{"compound": "TaMo3S8", "space_group": "Imm2, No. 44", "system": "using the TaMo3Se8 cell parameters", "method": "vdW-DF2", "N(E) within ~0.4 eV of EF [states/eV per atom]": 0.287}
{"compound": "Mg4Ge3Se5Te2", "space_group": "R3m, No. 160", "method": "DFT (r2SCAN)", "volume per atom [Å3/atom]": 22.8}